We ran PBEsol+U on F$_{i}^{×}$ in rutile nickel fluoride (calculated in a cell of 24 atoms) and found that its net μ$_{spin}$ per cell is 1 μ_B and its highest spin magnetic moment among all atomic sites is 2.073 μ_B.

When O$_{Cl}$ in ClPZr (space group P3m1, no. 156) (+2.4% biaxial strain in the (0001) plane, 1/9 doping) is calculated with DFT-r2SCAN (remark: doubtful), the net μ$_{spin}$ per cell is 1 μ_B.

We ran DFT-PBEsol on Ti$_{In}$ in ordered Sc$_{0.5}$In$_{0.5}$N (space group R$\bar{3}$m, no. 166) (biaxial ε$_{∥}$ = +1.6% in (0001) ({111} in cubic indices), 7.69% Ti) and found that its net μ$_{spin}$ per cell is 1 μ_B and its highest spin magnetic moment among all atomic sites is 0.429 μ_B.

When C$_{P}$ in cubic Ca$_{3}$Cl$_{3}$P (on 1 of 4 sublattice sites) is calculated with DFT-PBEsol (remark: doubtful: the moment doesn't fit the electron count, so bands are partly filled on this k-mesh), the net μ$_{spin}$ per cell is 0.783 μ_B and the highest spin magnetic moment among all atomic sites is 0.516 μ_B.

When Ta substituting for Zr (4-fold site) in Zr3GeO8 (space group I-42m) (1 in 6) is calculated with LAK, the net μ$_{spin}$ per cell is 1 μ_B and the highest spin magnetic moment among all atomic sites is 0.663 μ_B.

When Vac$_{Nb}^{×}$ (4-fold site) in Nb$_{2}$O$_{8}$ScY (space group P2, no. 3) (calculated in a cell of 24 atoms) is calculated with DFT-PBEsol, the net μ$_{spin}$ per cell is 5.001 μ_B and the highest spin magnetic moment among all atomic sites is 0.867 μ_B.

We ran DFT-r2SCAN on Vac$_{As}^{×}$ in CuPt-ordered GaP$_{0.5}$As$_{0.5}$ (space group R3m, no. 160) (calculated in a cell of 28 atoms) (remark: doubtful) and found that its net μ$_{spin}$ per cell is 0.432 μ_B and its highest spin magnetic moment among all atomic sites is 0.038 μ_B.

When Sc$_{Ta}^{×}$ in O$_{8}$ScSi$_{2}$Ta (space group I$\bar{4}$m2, no. 119) (calculated in a cell of 48 atoms) is calculated with DFT (LDA) (remark: doubtful: the moment doesn't fit the electron count, so bands are partly filled on this k-mesh), the net μ$_{spin}$ per cell is 0.865 μ_B and the highest spin magnetic moment among all atomic sites is 0.080 μ_B.

We ran DFT-PBEsol on Fe substituting for Ga (site 3 of 3) in InGa3N4 (space group P3m1) (1 in 12) and found that its net μ$_{spin}$ per cell is 5.002 μ_B and its highest spin magnetic moment among all atomic sites is 3.715 μ_B.

When Cr$_{Ca}^{×}$ in zircon-type calcium chromate (calculated in a cell of 36 atoms) is calculated with r2SCAN+rVV10, the net μ$_{spin}$ per cell is 4 μ_B and the highest spin magnetic moment among all atomic sites is 2.672 μ_B.

When Vac$_{N}^{×}$ in Al$_{2}$NP (space group R3m, no. 160) (calculated in a cell of 28 atoms) is calculated with DFT-PBE (remark: doubtful: the moment doesn't fit the electron count, so bands are partly filled on this k-mesh), the net μ$_{spin}$ per cell is 0.786 μ_B and the highest spin magnetic moment among all atomic sites is 0.039 μ_B.

When a neutral Ga interstitial in zinc-blende GaP (space group F-43m) (32-atom cell) is calculated with DFT (LDA) (remark: doubtful), the net μ$_{spin}$ per cell is 0.000 μ_B and the highest spin magnetic moment among all atomic sites is 0.000 μ_B.

We ran DFT (LDA) on a vanadium-for-Sn substitution in kesterite CZTSe (on 1 of 4 sublattice sites) and found that its net μ$_{spin}$ per cell is 0.929 μ_B and its highest spin magnetic moment among all atomic sites is 1.237 μ_B.

When Cd$_{Al}$ (site 3 of 3) in ordered In$_{0.5}$Al$_{0.5}$N (space group Cm, no. 8) (16.7% Cd doping) is calculated with DFT-PBE (remark: doubtful: the moment doesn't fit the electron count, so bands are partly filled on this k-mesh), the net μ$_{spin}$ per cell is 0.856 μ_B and the highest spin magnetic moment among all atomic sites is 0.152 μ_B.

We ran mBJ on Vac$_{Hf}^{×}$ in ordered Hf$_{0.5}$Ti$_{0.5}$O$_{2}$ (space group P2$_{1}$2$_{1}$2, no. 18) (calculated in a cell of 24 atoms) and found that its net μ$_{spin}$ per cell is 4 μ_B and its highest spin magnetic moment among all atomic sites is 0.768 μ_B.

When Vac$_{Al}^{×}$ (site 1 of 2) in Al$_{2}$InO$_{6}$Sc (space group R3, no. 146) (calculated in a cell of 40 atoms) is calculated with DFT (LDA), the net μ$_{spin}$ per cell is 3 μ_B and the highest spin magnetic moment among all atomic sites is 0.534 μ_B.

We ran DFT-PBEsol on Vac$_{In}^{×}$ in ordered Cd$_{0.5}$Zn$_{0.5}$In$_{2}$O$_{4}$ (space group F$\bar{4}$3m, no. 216) (calculated in a cell of 28 atoms) and found that its net μ$_{spin}$ per cell is 3 μ_B and its highest spin magnetic moment among all atomic sites is 0.407 μ_B.

When S$_{Cl}$ in potassium chloride (on 1 of 16 sublattice sites) is calculated with revPBE, the net μ$_{spin}$ per cell is 1 μ_B and the highest spin magnetic moment among all atomic sites is 0.941 μ_B.

We ran PBE+D3(BJ) on a neutral Ga vacancy (site 3 of 4) in Ga4Se3S (space group P3m1) (under -2.4% of biaxial strain in the (0001) plane, 32-atom cell) (remark: doubtful: the moment doesn't fit the electron count, so bands are partly filled on this k-mesh) and found that its net μ$_{spin}$ per cell is 0.556 μ_B and its highest spin magnetic moment among all atomic sites is 0.087 μ_B.

When Vac$_{In}^{×}$ in ordered In$_{0.5}$Al$_{0.5}$P (space group P$\bar{4}$m2, no. 115) (calculated in a cell of 32 atoms) is calculated with RPBE (remark: doubtful: the moment doesn't fit the electron count, so bands are partly filled on this k-mesh), the net μ$_{spin}$ per cell is 0.776 μ_B and the highest spin magnetic moment among all atomic sites is 0.129 μ_B.

When Vac$_{Si}^{×}$ in ordered Ge$_{0.5}$Si$_{0.5}$O$_{2}$ (space group C2, no. 5) (calculated in a cell of 36 atoms) is calculated with r2SCAN+D3(BJ), the net μ$_{spin}$ per cell is 2 μ_B and the highest spin magnetic moment among all atomic sites is 0.669 μ_B.

When Se$_{W}^{×}$ in 2H-tungsten diselenide (space group P6$_{3}$/mmc, no. 194) (calculated in a cell of 24 atoms) is calculated with PBE+D3(BJ) (remark: doubtful), the net μ$_{spin}$ per cell is 0.118 μ_B and the highest spin magnetic moment among all atomic sites is 0.057 μ_B.

We ran r2SCAN+D3(BJ) on As$_{Se}$ (site 2 of 4) in SSeW (space group P3m1, no. 156) (on 1 of 12 sublattice sites) (remark: doubtful) and found that its net μ$_{spin}$ per cell is 0.250 μ_B and its highest spin magnetic moment among all atomic sites is 0.037 μ_B.

We ran DFT-r2SCAN on Bi$_{S}$ (site 1 of 4) in HgMg$_{4}$S$_{4}$Se$_{2}$Zn (space group Cm, no. 8) (on 1 of 8 sublattice sites) and found that its net μ$_{spin}$ per cell is 1 μ_B and its highest spin magnetic moment among all atomic sites is 0.200 μ_B.

We ran DFT-PBE on Mo$_{Re}$ in cesium perrhenate (space group Fddd, no. 70) (on 1 of 4 sublattice sites) and found that its net μ$_{spin}$ per cell is 1 μ_B and its highest spin magnetic moment among all atomic sites is 0.206 μ_B.

We ran PBE+U on Li$_{Cr}^{×}$ in lithium chromium titanate (space group Imma, no. 74) (calculated in a cell of 28 atoms) and found that its net μ$_{spin}$ per cell is 3.001 μ_B and its highest spin magnetic moment among all atomic sites is 2.919 μ_B.

When Vac$_{Ge}^{×}$ (next to 2 Ge and 2 Si) in ordered Ge$_{0.75}$Si$_{0.25}$ (space group P$\bar{4}$m2, no. 115) (calculated in a cell of 32 atoms) is calculated with DFT-r2SCAN (remark: doubtful), the net μ$_{spin}$ per cell is 0.365 μ_B and the highest spin magnetic moment among all atomic sites is 0.094 μ_B.

When Vac$_{Co}^{×}$ (site 2 of 2) in Co$_{2}$Ta (space group R$\bar{3}$m, no. 166) (+1% biaxial strain in the (111) plane, 24-atom supercell) is calculated with DFT-PBEsol (remark: doubtful), the net μ$_{spin}$ per cell is 0.738 μ_B.

We ran DFT-PBE on Hg$_{Al}$ (next to 1 As and 3 P) in ordered AlP$_{0.75}$As$_{0.25}$ (space group Amm2, no. 38) (on 1 of 16 sublattice sites) (remark: doubtful) and found that its net μ$_{spin}$ per cell is 0.220 μ_B and its highest spin magnetic moment among all atomic sites is 0.034 μ_B.

We ran DFT-HSE06 on Cl$_{S}$ (site 1 of 2) in ordered Ga$_{0.5}$Al$_{0.5}$Se$_{0.75}$S$_{0.25}$ (space group P3m1, no. 156) (12.5% Cl doping) (remark: doubtful) and found that its net μ$_{spin}$ per cell is 0.500 μ_B and its highest spin magnetic moment among all atomic sites is 0.024 μ_B.

When Cd$_{Sn}$ in Ba$_{2}$Sn (space group Pnma, no. 62) (on 1 of 8 sublattice sites) is calculated with DFT-PBE, the net μ$_{spin}$ per cell is 0.000 μ_B and the highest spin magnetic moment among all atomic sites is 0.000 μ_B.

When In$_{W}$ (next to 6 S) in ordered WS$_{1.5}$Te$_{0.5}$ (space group P$\bar{3}$m1, no. 164) (25% In doping) is calculated with DFT-r2SCAN (remark: doubtful), the net μ$_{spin}$ per cell is 0.137 μ_B and the highest spin magnetic moment among all atomic sites is 0.042 μ_B.